At the PBEsol on HSE06 geometries level, a vanadium atom occupying a Ti lattice site in rutile TiO2 (Q = -1, S = 1, pseudo-D2h symmetry) shows a summed spin population Σρ(O) of 0.06 electrons, a summed spin population Σρ(Ti) of 0.38 electrons and a summed spin population Σρ(V) of 1.56 electrons.

According to r2SCAN+rVV10 with PBEsol's Born charges and ε∞, the layered Ruddlesden-Popper perovskite Ba4Zr3O10 ((001) film at +2% biaxial strain, space group Cmce, the ideal Ruddlesden-Popper cell's axes a ≤ b, single domain at 0 K and fixed strain) (remark: not checked against measurements) has a static relative permittivity ε_r (lowest principal value) of 24.2, an intermediate principal value of the static permittivity tensor of 80.0 and a static relative permittivity ε_r (maximum principal value) of 92.7.

At the DD-RSH-CAM level, an Ir atom occupying a Ga lattice site (Ir_{Ga}) in zinc-blende GaSb (F-43m) shows a r_min(Ir–Sb), charge state q = -2 of 2.48 Å and an iridium displacement from the lattice site in the -2 charge state of 0.11 Å.

According to harmonic transition-state theory on RPBE//rev-vdW-DF2, the reaction Rh(CH2CHCHCH2)(Cp)* → Rh(CH2CHCCH2)(Cp)* + H* on Rh(211) precovered with 7.9 NH per nm² (1.78 nm² surface supercell) (remark: may be too fast, as any rise to the separated fragments isn't counted; the reactant is unbound in this method, so this means little) has a log10 of the forward rate constant in s⁻¹ at 200 °C of -11.2, a log10 of the forward rate constant in s⁻¹ at 300 °C of -7.1 and a log10 of the forward rate constant in s⁻¹ at 400 °C of -4.3.

According to r2SCAN on r2SCAN+rVV10 geometries, reacted H2Se (split into HSe (on Hf) and H (on O)) on pristine (-111) facet of m-HfO2 (coverage 0.76 × 10¹⁴ cm⁻²) (remark: other products may be lower) has a change in the vacuum energy level from the adsorbate-free to the adsorbate-covered surface of -0.03 eV.

According to r2SCAN, an O atom (bonded to 4 In; 2.78 Å from the defect) at interstitial H (charge +1; as a hydroxyl; nearest metals In at 2.4 Å, In at 2.7 Å, In at 2.7 Å, In at 2.8 Å and In at 2.8 Å) in amorphous-phase In2O3 (remark: such values missed their lab check; a learned potential made the glass) has an oxygen-17 quadrupolar coupling C_Q of 3.50 MHz and a quadrupolar asymmetry parameter η_Q of 0.32.

According to r2SCAN+rVV10, a single N adatom on bare GaAs(110) (remark: the adatom is metastable, as it's lower once it enters or rearranges the surface) has a shortest interatomic distance to As at the equilibrium adsorption site (lowest in energy) of 1.80 Å, an adatom z coordinate at its ground-state site, with the clean surface's topmost atom at z = 0 of 0.48 Å, a q_Bader at the most stable adsorption site of -1.15 e and an absolute Hirshfeld spin moment of the adatom at its most stable site of 0.58 Bohr magnetons.

According to ωB97X-D3(BJ), the transition state for the gas-phase protolysis reaction AlCl3 + PH3 → Al(PH2)Cl2 + HCl (on the S = 0 spin surface) has a d(H–Cl) of the forming bond of 1.45 Å and a BO_Mayer(H–Cl) of the forming bond of 0.61.

According to PBE0-D3(BJ)/SMD//B3LYP-D4, the aqueous cleavage of the Sn-O bond of Sn(CH3)(OH)2-OSn(OH)2CH3 (a cluster model of a tin-oxo resist) by acetic acid (3 additional explicit H₂O, etchant at 1 mol L⁻¹, path starting with binding of the new group at the metal center) (remark: this method missed its lab check; includes the metal's uptake of water; the metal may hold too few waters; forms with a further bridge, which can be much lower, were left out) has a ΔG(separated reactants → reactant complex) at 25 °C of -17.4 kJ mol⁻¹ and a Gibbs free energy of the intermediate (bond intact, new non-water ligand on the metal) relative to the separated reactants at 25 °C of -30.9 kJ mol⁻¹.

At the r2SCAN level, an O atom (bonded to 1 In and 2 Ga; 3.51 Å from the defect) (the higher in shift of 2 such) at an O vacancy (charge +2; the missing O was bonded to 2 In and 1 Ga; nearest metals In at 1.6 Å, Ga at 2.6 Å, In at 2.6 Å, Ga at 3.1 Å and Ga at 3.6 Å) in amorphous InGaO_x (In/Ga = 1/2) (remark: not checked against measurements; a learned potential made the glass; includes a lasting rearrangement of the glass; without the cell's charged background, about 0.2 eV higher per unit of positive charge; with the core hole its sign may differ) shows an initial-state O 1s core-level binding energy shift relative to the O average in the defect-free film of -0.63 eV and an initial-state O 1s core-level shift (CLS) from the same atom's binding energy in the pristine structure of 0.02 eV.

At the r2SCAN-D4/SMD//B3LYP-D4 level, the aqueous cleavage of the B-O bond of B(OH)2-OSi(OH)3 (a cluster model of borosilicate glass) by HF (4 further explicit waters, etchant at 1 mol/L, associative path) (remark: this method missed its lab check; the change with temperature is unreliable) shows a common logarithm of the transition-state theory (TST) rate per bond per second in 1 molar etchant at 80 °C of 5.3.

According to r2SCAN+rVV10, adsorbed O3 on clean TiC(100) (0.82 intact molecules per nm²) (remark: this method missed its lab check; at best metastable, as a reacted form is lower in r2SCAN+rVV10) has an adsorption energy (negative if bound) of -2.40 eV.

At the HSE06-D3//r2SCAN+rVV10 level, HBr adsorbed on hydroxylated MgO(111) having 13.1 bridging OH/nm² (coverage 1.09 per nm², reacted: split into Br (unbound) and H (on O), 1 Br-H bond opened) (remark: not checked against measurements; other products may be lower) shows a reactive adsorption energy from the gas (negative if exothermic) of -1.43 eV.

According to ωB97M-V/SMD//B3LYP-D4, Ga-N bond breaking by acid hydrolysis (H3O⁺, aqueous) in the GaF2(H2O)-NHGa(OH)2(H2O) cluster model of GaN (3 more waters included explicitly, 1 mol dm⁻³ etchant, proceeds by hydrolysis) (remark: this method missed its lab check; the metal has fewer neighbors than in many solids, so may react far more easily than its film; the metal may hold too few waters; ωB97M-V's barriers on metals are below measured ones; forms with a further bridge, which can be much lower, were left out) has a gas-phase electronic contribution to ΔG‡ at 25 °C of 112.3 kJ mol⁻¹, a continuum solvation contribution to ΔG‡ at 25 °C of -30.2 kJ mol⁻¹, a ZPE contribution to ΔG‡ at 25 °C of -3.8 kJ mol⁻¹, a finite-temperature enthalpy correction to the Gibbs free energy barrier (without ZPVE) at 25 °C of -2.7 kJ mol⁻¹ and an entropic barrier −TΔS‡ at 25 °C of 4.1 kJ mol⁻¹.

According to r2SCAN on HSE06 geometries, C on N's site next to Mg on Si's site in beta-Si3N4 (P63/m) (charge 0, spin 1/2, on the N site with 3 Si at a mean 1.73 Å, about C1 symmetry, nucleus: Si with 4 N at 1.71 to 1.89 Å, 2.68 Å from the atom with the most spin) has a Voronoi atomic spin population ρ of 0.010 electrons.

At the rev-vdW-DF2 level, an ordered monolayer of the phosphonic acid C18H39O3P (R-PO(OH)2 → RPO3H* + H*, R = octadecyl, H* on a surface anion) on bare AlN(10-10) surface (4.32 molecules per square nanometre, with 2 in the computational cell) (remark: this kind of calculation missed its lab check; such changes were mostly too negative; protons moved, so the layer isn't quite the equation's product; the molecules pull a cation off the surface, and may etch it) shows a surface-dipole contribution to the work function change on coating (vacuum-level step, no band bending) of -1.20 eV.

According to detailed balance with unit sticking on rev-vdW-DF2, adsorbed CH3CH2OH on Pt(111) (remark: this method missed its lab check on binding energies) has a base-10 logarithm of the desorption rate constant in s⁻¹ at 200 °C of 9.6, a base-10 logarithm of the desorption rate constant in s⁻¹ at 300 °C of 10.7 and a base-10 logarithm of the desorption rate constant in s⁻¹ at 400 °C of 11.4.

According to binary-encounter-Bethe (BEB) theory on G0W0 levels//ωB97X-D3(BJ), gaseous SeS (name: selenium monosulfide) (remark: not checked against measurements) has a total electron-impact ionization cross section at 70 eV of 8.06 Å², a total electron-impact ionization cross section at 100 eV of 7.43 Å², a total electron-impact ionization cross section at 200 eV of 5.44 Å², a total electron-impact ionization cross section at 500 eV of 2.99 Å² and a total electron-impact ionization cross section at 1000 eV of 1.77 Å².

According to PBEsol ΔSCF on r2SCAN+rVV10 geometries, a C atom (in C2H6N; bonded to 3 H and N; one of 4 alike) of the adsorbed product of the step Ti(NMe2)3* → Ti(NMe2)2* + NMe2* (earlier: Ti(NMe2)4 dissociates at its bond to NMe2) on adsorbate-free Mo(110) (coverage 0.89 × 10¹⁴ cm⁻²) (remark: its lab check passed, but had no case like this; the product may have lower forms) has a C 1s binding energy (referenced to the Fermi level, calibrated to one measured line) of 285.41 eV.

According to HSE06+rVV10 on r2SCAN+rVV10 geometries, one Cr atom on free-standing pristine monolayer 1H-MoS2, at 2% biaxial tension (remark: the same calculation in r2SCAN+rVV10 missed its lab check) has a binding energy at the most stable site, relative to the free atom (positive = bound) of 1.50 eV and a transition-state energy for penetration relative to the free atom of 1.20 eV.

According to r2SCAN with half a core hole, an O atom (neighbours In at 2.07 Å (which has 5 O), In at 2.13 Å (5 O), In at 2.13 Å (5 O), In at 2.22 Å (5 O)) in amorphous InZnO_x (In/Zn = 5/1) (defect-free, melt-quenched sample 7, broadened by 1 eV, energy scale aligned to the experimental peak of ZnO) (remark: such values missed their lab check; a learned potential made the glass) has an O K-edge absorption onset at a cross section of 0.25 Mb of 531.71 eV, a normalized first moment of the O K-edge XAS spectrum over 528–548 eV of 538.83 eV, an oxygen K-edge absorption peak energy (1st of 3 peaks) of 533.7 eV, a hν at the 2nd of 3 O K-edge absorption maxima of 537.8 eV and an O K-edge XANES peak position (peak 3 of 3) of 541.6 eV.

At the r2SCAN+rVV10 level, a short-circuited TiN(111)/Al0.67Sc0.33N(0001)/TiN(111) capacitor with a wurtzite film and Ti-terminated electrodes (8 cation planes thick, ordered alloy with zigzag chains of the rarer cation, rock-salt TiN strained to fit the film, abrupt single-domain model, polarized from bottom to top, with one N vacancy in the outermost layer at the top interface, one per 55 Å², neutral cell, planes counted from the interface that the polarization points away from) (remark: not checked against measurements; the electrode is strained by up to 5.6%) shows a DOS at the Fermi level in cation layer 1 of 0.051 per eV per cation, a DOS at the Fermi level in cation layer 2 of 0.0069 per eV per cation, a DOS at the Fermi level in cation layer 3 of 0.00071 per eV per cation, a DOS at the Fermi level in cation layer 4 of 9.9e-05 per eV per cation, a DOS at the Fermi level in cation layer 5 of 0.00020 per eV per cation and a DOS at the Fermi level in cation layer 6 of 0.00072 per eV per cation.

According to r2SCAN+rVV10, one Kr atom in vitreous LaAlO3 (at the limiting aperture of a single model cell, centered 1.93 Å from the closest atom of the undeformed glass, with a nearest contact of 2.66 Å from diffusant Kr to network O) (remark: not checked against measurements; a learned potential made the glass; bonds of the glass change) has an activation energy of permeability (peak of the lowest-barrier path across the glass, gas-phase reference) of 3.17 eV, an E_TS − E_min for diffusion (TS: highest point of the easiest path through the glass, min: lowest-energy site) of 1.92 eV and a ΔE_ZPE for the barrier to permeation of 0.02 eV.

At the optB86b-vdW on r2SCAN geometries level, substitutional Mn (Mn_{Re}) in hexagonal Re (P63/mmc) shows a local magnetic moment on Mn of 1.39 Bohr magnetons.